At the HSE06 level, B2 PdAl in Pm-3m (+2.4% biaxial strain in the (001) plane, other dimensions held) shows a mean density of states in a window of roughly ±0.2 eV centred on EF of 0.265 states/eV per atom, a mean Fermi velocity ⟨vF⟩ of 12.65 10⁵ m/s, a ΔE vs. the undeformed cell of 17.49 meV atom⁻¹ and a ⟨σ∥⟩ (tension positive) of 7.578 GPa.

At the HSE06 level, Nb2V3Al in R-3m (-1.2% biaxial strain in the (11-20) plane) shows a mean density of states in a window of roughly ±0.2 eV centred on EF of 0.767 states/eV per atom, a ΔE vs. the undeformed cell of 3.070 meV atom⁻¹ and a ⟨σ∥⟩ (tension positive) of -3.138 GPa.

At the BEEF-vdW level, MnP-type NiSi (-2% uniaxial strain along [001]) shows a mean density of states in a window of roughly ±0.2 eV centred on EF of 0.269 states/eV per atom, a ΔE vs. the undeformed cell of 1.638 meV atom⁻¹ and an axial stress under uniaxial loading (tensile positive) of -2.086 GPa.

According to LDA, FrGaTe2 in P63/mmc has a mean density of states in a window of roughly ±0.2 eV centred on EF of 0.262 states/eV per atom, a VRH shear modulus G of 9.72 GPa, an E_VRH of 26.66 GPa, a C11 of 43.10 GPa, a C12 of 32.57 GPa and a C13 of 22.94 GPa.

According to GGA-PBEsol, CrIr3 in Pm-3m (+1.5% biaxial strain in the (110) plane) has a mean density of states in a window of roughly ±0.2 eV centred on EF of 0.733 states/eV per atom, a mean Fermi velocity ⟨vF⟩ of 5.506 10⁵ m/s, a spin polarization P close to the Fermi level of 41.25 %, a largest local magnetic moment (spin contribution) of 1.704 μB, a ΔE vs. the undeformed cell of 14.39 meV atom⁻¹ and a ⟨σ∥⟩ (tension positive) of 11.04 GPa.

At the r²SCAN level, ZrNbWPd in Immm shows a mean density of states in a window of roughly ±0.2 eV centred on EF of 0.753 states/eV per atom.

According to GGA-PBEsol, YCoAl2 in Cmcm (+1% uniaxial strain along [100]) has a mean density of states in a window of roughly ±0.2 eV centred on EF of 0.766 states/eV per atom, a ΔE vs. the undeformed cell of 0.534 meV atom⁻¹ and an axial stress under uniaxial loading (tensile positive) of 1.012 GPa.

At the BLYP level, δ-AuSn shows a mean density of states in a window of roughly ±0.2 eV centred on EF of 0.385 states/eV per atom and a mean Fermi velocity ⟨vF⟩ of 10.59 10⁵ m/s.